Simulation summary

tetragonal CdAg₂GeS₄ [No. 121] by DFT (r2SCAN) → electron polaron coupling constant α 0.420, polaron binding energy E_pol (electron) 13 meV, conduction-band polaron mass 0.17 m_0, hole–LO-phonon Fröhlich coupling α_h 0.916, polaronic binding energy of a hole 29 meV, m_pol (holes) 1.1 m_0
Bi4Ge3O12 [I-43d] by DFT (r2SCAN) → average linear CTE at 100 K 4.3 ×10⁻⁶ K⁻¹, average linear CTE at 200 K 6.2 ×10⁻⁶ K⁻¹, average linear CTE at 300 K 7.1 ×10⁻⁶ K⁻¹, average linear CTE at 400 K 7.6 ×10⁻⁶ K⁻¹, average linear CTE at 500 K 7.9 ×10⁻⁶ K⁻¹, average linear CTE at 700 K 8.2 ×10⁻⁶ K⁻¹ [observed: linear thermal expansion coefficient 7 10⁻⁶/K]
orthorhombic W₃Ta [No. 63] by DFT (r2SCAN) → dω/dP of the highest-frequency phonon 1.5 cm-1/GPa, mode Grüneisen parameter γ(ω_max) 2.02, min. Grüneisen γ (modes ≥ 50 cm-1) 1.0, bulk modulus of elasticity 290 GPa
tetragonal Bi₃Sr₆O₂ [No. 139] by r2SCAN+rVV10 → u_rms of Sr along c at 298 K 0.108 Å, rms thermal displacement of Sr atoms normal to the c axis at 298 K 0.106 Å, u_rms of Bi along c at 298 K 0.095 Å, rms thermal displacement of Bi atoms normal to the c axis at 298 K 0.110 Å, u_rms of O along c at 298 K 0.103 Å, rms thermal displacement of O atoms normal to the c axis at 298 K 0.101 Å
YFe2Ge2 [I4/mmm] by DFT (r2SCAN) → mean phonon frequency ⟨ω⟩ for Y atoms 142 cm-1, mean phonon frequency ⟨ω⟩ for Fe atoms 189 cm-1, mean phonon frequency ⟨ω⟩ for Ge atoms 186 cm-1
Ba3Bi2MgO9 [P-3m1] by r2SCAN + spin-orbit coupling (remark: The undoped crystal's own electrons and holes change the coefficient by 10 μV/K or more up to 10²¹ per cm³ at 300 K, up to 10²¹ at 600 K and up to 10²¹ at 900 K, and the second set's often at heavier doping and lower temperature too. Those values, of which some even have their sign reversed, hang on the overlap, and on giving electrons and holes the same relaxation time. r2SCAN can close a real gap. HSE06 gives these bands a gap of 0.74 eV) → Seebeck coefficient along a at zero doping and T = 300 K -21 uV/K, Seebeck coefficient along a at zero doping and T = 600 K -37 uV/K, Seebeck coefficient along a at zero doping and T = 900 K -48 uV/K, Seebeck coefficient along c at zero doping and T = 300 K -30 uV/K, Seebeck coefficient along c at zero doping and T = 600 K -45 uV/K, Seebeck coefficient along c at zero doping and T = 900 K -53 uV/K
stannite-type GaZn₂CuS₄, mobile electrons by r2SCAN + spin-orbit coupling → peak relaxation-time-normalized power factor at 300 K 1.7 ×10¹⁰ W/(m K² s), peak relaxation-time-normalized power factor at 600 K 4.7 ×10¹⁰ W/(m K² s), peak relaxation-time-normalized power factor at 900 K 8.5 ×10¹⁰ W/(m K² s)
monoclinic Zn₂Ca₂P₃ [No. 12] by r2SCAN + spin-orbit coupling (remark: The undoped crystal's own electrons and holes change the coefficient by 10 μV/K or more up to 10¹⁸ per cm³ at 600 K and up to 10¹⁹ at 900 K, and the second set's often at heavier doping and lower temperature too. Those values hang on the gap, and on giving electrons and holes the same relaxation time. r2SCAN usually makes a gap too narrow. HSE06 gives these bands a gap of 0.98 eV) → undoped thermopower at 300 K with ∇T along the direction of best electrical conduction 88 uV/K, undoped thermopower at 600 K with ∇T along the direction of best electrical conduction 35 uV/K, undoped thermopower at 900 K with ∇T along the direction of best electrical conduction 32 uV/K, thermoelectric power of the undoped crystal along its second-best conducting axis at 300 K 147 uV/K, thermoelectric power of the undoped crystal along its second-best conducting axis at 600 K 78 uV/K, thermoelectric power of the undoped crystal along its second-best conducting axis at 900 K 51 uV/K
monoclinic BeYKF₆ [No. 11] by DFT (r2SCAN) (remark: without LO-TO splitting) → highest Γ-point phonon frequency 858 cm-1
orthorhombic Sc₃P [No. 62] by DFT (r2SCAN) → phonon cut-off frequency ν_max 334 cm-1, mean phonon frequency 203 cm-1, θ_D (from mean phonon frequency) 390 K, maximum phonon gap width Δω_max 25 cm-1, E_ZPE 37.8 meV/atom, constant-volume specific heat capacity at 298 K 0.552 J/(g K)
tetragonal GdNaO₂ [No. 141], at a temperature of 600 K by DFT (r2SCAN) → κ_L,a 3.0 W/m-K, κ_L,b 3.0 W/m-K, lattice thermal conductivity along the c axis 2.5 W/m-K
orthorhombic Ga₃LaBaO₇ [No. 35] by DFT (r2SCAN) (remark: without LO-TO splitting) → highest Γ-point phonon frequency 812 cm-1
trigonal Nb₃SeBr₇ [No. 156] by r2SCAN+rVV10 → mean on-site force constant Φ_ii of Nb 264 N/m, mean on-site force constant Φ_ii of Se 201 N/m, mean on-site force constant Φ_ii of Br 100 N/m
orthorhombic Sc₂BaS₄ [No. 63] by DFT (r2SCAN) → one-dimensional rms displacement of Ba atoms at 0 K 0.039 Å, one-dimensional rms displacement of Sc atoms at 0 K 0.048 Å, one-dimensional rms displacement of S atoms at 0 K 0.052 Å
MoSb4O12 [I4/mmm] by r2SCAN+U and HSE06 → ε(0) 12
cubic Ca₄P₆N₁₂S [No. 217], valence-band holes by r2SCAN + spin-orbit coupling → Seebeck coefficient at 900 K and a carrier concentration of 1e+18 cm⁻³ 830 uV/K, Seebeck coefficient at 900 K and a carrier concentration of 1e+19 cm⁻³ 631 uV/K, Seebeck coefficient at 900 K and a carrier concentration of 1e+20 cm⁻³ 433 uV/K, Seebeck coefficient at 900 K and a carrier concentration of 1e+21 cm⁻³ 235 uV/K
triclinic SrBaSi₄O₄N₄ [No. 1] by DFT (r2SCAN) (remark: signs depend on the cell's orientation) → e21 -0.02 C/m2, e22 0.15 C/m2, e23 0.09 C/m2, e24 0.01 C/m2, e25 -0.01 C/m2, e26 -0.16 C/m2
AgScSnS4 [Imma], holes by r2SCAN + spin-orbit coupling (remark: The undoped crystal's own electrons and holes change the coefficient by 10 μV/K or more up to 10¹⁹ per cm³ at 600 K and up to 10²⁰ at 900 K, and the second set's often at heavier doping and lower temperature too. Those values, of which some even have their sign reversed, hang on the gap, and on giving electrons and holes the same relaxation time. r2SCAN usually makes a gap too narrow. HSE06 gives these bands a gap of 0.92 eV) → peak relaxation-time-normalized power factor at 300 K 14 ×10¹⁰ W/(m K² s), peak relaxation-time-normalized power factor at 600 K 36 ×10¹⁰ W/(m K² s), peak relaxation-time-normalized power factor at 900 K 51 ×10¹⁰ W/(m K² s)
orthorhombic WMg₃N₃ [No. 63] by DFT (r2SCAN) → density of states at the Fermi level with spin-orbit coupling 0.04 per eV per atom, SOC-corrected cohesive energy 4.63 eV/atom
monoclinic SnPdSe₃ [No. 12] by r2SCAN+rVV10 → one-dimensional rms displacement of Pd atoms at 298 K 0.113 Å, one-dimensional rms displacement of Sn atoms at 298 K 0.125 Å, one-dimensional rms displacement of Se atoms at 298 K 0.127 Å
perovskite TiYO₃ [No. 62], at a temperature of 300 K by r2SCAN+U → third-order force as a percentage of the second-order force for classical thermal displacements 14, four-phonon percentage of the total scattering rate of heat-carrying phonons 6, tunnelling contribution as a percentage of thermal conductivity 9
monoclinic SnMgNd₂O₆ [No. 14], at a temperature of 300 K by DFT (r2SCAN) → phonon thermal conductivity in the a direction inside one 100 nm grain 3.3 W/m-K, intragranular κ_lat along the b axis (grain size 100 nm) 2.9 W/m-K, c-axis κ_ph within one 100 nm crystallite 3.2 W/m-K
rhombohedral GaNb₂C [No. 160] by DFT (r2SCAN) → electron–phonon coupling constant λ 0.42, relative contribution of the three lowest phonon branches to λ 32 %, T_c 0.56 K, T_c (anisotropic) 0.65 K, critical temperature T_c estimated with McMillan's equation 0.66 K, critical temperature T_c estimated with the Allen–Dynes equation 0.67 K
triclinic K₂H₇P₃O₉ [No. 2] by DFT (r2SCAN) → phonon cut-off frequency ν_max 3080 cm-1, highest long-wavelength LO phonon frequency ω_LO 3080 cm-1, mean phonon frequency 798 cm-1, θ_D (from mean phonon frequency) 1530 K, maximum phonon gap width Δω_max 1111 cm-1, E_ZPE 148.3 meV/atom
trigonal Eu₂H₃Br [No. 164] by DFT (r2SCAN) → calculated min. direct gap 0.52 eV
rhombohedral UCaO₄, mobile electrons by HSE06 + spin-orbit coupling (remark: The electrons are so heavy that they may hop rather than move in bands, which the calculation assumes) → Seebeck coefficient at 600 K and a carrier concentration of 1e+18 cm⁻³ -858 uV/K, Seebeck coefficient at 600 K and a carrier concentration of 1e+19 cm⁻³ -660 uV/K, Seebeck coefficient at 600 K and a carrier concentration of 1e+20 cm⁻³ -461 uV/K, Seebeck coefficient at 600 K and a carrier concentration of 1e+21 cm⁻³ -262 uV/K
cubic Laves phase Al₂Lu by DFT (r2SCAN) → electrical resistivity at 300 K 21 μΩ cm
monoclinic Sc₂SrSi₃O₁₀ [No. 11], at a temperature of 600 K by DFT (r2SCAN) → phonon thermal conductivity 3.0 W/m-K, isotopically pure lattice thermal conductivity 3.0 W/m-K, lattice thermal conductivity at a grain size of 100 nm 2.6 W/m-K, lattice thermal diffusivity 0.99 mm²/s, constant-volume volumetric heat capacity ρc_v 3.02 MJ/(m³ K), heat-capacity-weighted relative anharmonic linewidth (% of phonon frequency) 3.2
Ni3PdSi4 [P21/m] by DFT (r2SCAN) → dω/dP of the highest-frequency phonon 3.5 cm-1/GPa, mode Grüneisen parameter γ(ω_max) 1.47, min. Grüneisen γ (modes ≥ 50 cm-1) 1.2, bulk modulus of elasticity 176 GPa
AlGeP [P3m1] by r2SCAN + spin-orbit coupling (remark: The undoped crystal's own electrons and holes change the coefficient by 10 μV/K or more up to 10¹⁸ per cm³ at 900 K, and the second set's often at heavier doping and lower temperature too. Those values hang on the gap, and on giving electrons and holes the same relaxation time. r2SCAN usually makes a gap too narrow. HSE06 gives these bands a gap of 1.20 eV) → intrinsic σ/τ along the a axis at 600 K 0.0013 ×10¹⁸ per Ω m s, intrinsic σ/τ along the a axis at 900 K 0.047 ×10¹⁸ per Ω m s, c-axis electrical conductivity per relaxation time σ/τ of the undoped material at 600 K 0.00063 ×10¹⁸ per Ω m s, c-axis electrical conductivity per relaxation time σ/τ of the undoped material at 900 K 0.022 ×10¹⁸ per Ω m s
defect chalcopyrite In₂ZnSe₄, at a temperature of 600 K by r2SCAN+rVV10 → frequency at which the normalised accumulated lattice thermal conductivity for 100 nm crystallites reaches 50% 39 cm-1, frequency at which the normalised accumulated lattice thermal conductivity for 100 nm crystallites reaches 90% 73 cm-1
tetragonal Ni₄Ti₃Sb₄ [No. 121], mobile electrons by HSE06 + spin-orbit coupling → Seebeck coefficient at 300 K and a carrier concentration of 1e+18 cm⁻³ -534 uV/K, Seebeck coefficient at 300 K and a carrier concentration of 1e+19 cm⁻³ -338 uV/K, Seebeck coefficient at 300 K and a carrier concentration of 1e+20 cm⁻³ -164 uV/K, Seebeck coefficient at 300 K and a carrier concentration of 1e+21 cm⁻³ -55 uV/K